Computed values

crystal, space group, case, method, remark, "first (lowest) phonon-scattering resonance frequency, from phase shifts, whether sharp or broad [THz]"
baddeleyite (ZrO2), -, "H_O defect, -1 charged defect at the triply coordinated oxygen position", r2SCAN + T-matrix, not checked against measurements; the defect's scattering is probably a little low; a charged defect's resonance can depend on the cell's size; the change in the bonds probably reaches beyond the atoms calculated; the host's anharmonic force constants fit less well than usual; sensitive to a small gap between the defect's levels, 6.5
ZnInGaO4, #160, "As_Zn defect, ordered model, q = +1", HSE06 (partly with r2SCAN force constants) + T-matrix, "not checked against measurements; the defect's scattering is probably a little low; a charged defect's resonance can depend on the cell's size; the real, disordered material conducts heat much less well", 1.9
zincblende BP, #216, "O_i defect, neutral charge state", r2SCAN + T-matrix, "not checked against measurements; rough, as an atom is too loosely held to be harmonic", 1.6
zinc-blende InAs, F-43m, "interstitial Cu, charge +1", PBEsol (partly with r2SCAN force constants) + T-matrix, not checked against measurements; the defect's scattering is probably a little low; a charged defect's resonance can depend on the cell's size; the host's gap nearly or wholly closes in this functional, 1.1
c-Si, -, "O_Si defect, neutral, O relaxed off-center, resembling a vacancy-interstitial pair", r2SCAN + T-matrix, not checked against measurements, 2.2
zincblende InP, #216, "Cl_P defect, in the q = +2 charge state", r2SCAN + T-matrix, not checked against measurements; the defect's scattering is probably a little low; a charged defect's resonance can depend on the cell's size, 3.2
monoclinic Ga2O3, -, "Cr_Ga defect, Ga_oct site, q = +1, 2 unpaired electrons", HSE06 (partly with r2SCAN force constants) + T-matrix, not checked against measurements; the defect's scattering is probably a little low; a charged defect's resonance can depend on the cell's size; leaves out scattering by the defect's spin or reorientation; the change in the bonds probably reaches beyond the atoms calculated, 2.7
cubic AlSb, -, "O_Sb defect, relaxed off-site O configuration, +1 charge state", r2SCAN + T-matrix, not checked against measurements; the defect's scattering is probably a little low; a charged defect's resonance can depend on the cell's size, 3.1
wurtzite AlN, #186, "Ru_Al defect, in the q = +1 charge state", HSE06 (partly with r2SCAN force constants) + T-matrix, "not checked against measurements; the defect's scattering is probably a little low; a charged defect's resonance can depend on the cell's size; from a small supercell, whose images affect the defect strongly", 2.8
beta-SiC, -, "Cr_C defect, charge state +1, 3 unpaired electrons, off-site Cr resembling a vacancy-interstitial pair", PBEsol (partly with r2SCAN force constants) + T-matrix, not checked against measurements; the defect's scattering is probably a little low; a charged defect's resonance can depend on the cell's size; leaves out scattering by the defect's spin or reorientation, 3.0
sapphire (Al2O3), -, "C_Al defect, in the q = -1 charge state", PBEsol (partly with r2SCAN force constants) + T-matrix, not checked against measurements; the defect's scattering is probably a little low; a charged defect's resonance can depend on the cell's size, 6.2